Calculated properties

When Sb substituting for Cu in L10 AuCu in P4/mmm (1 in 16) is calculated with PET-OMAD-S (machine-learned potential), the substitution energy is 0.88 eV.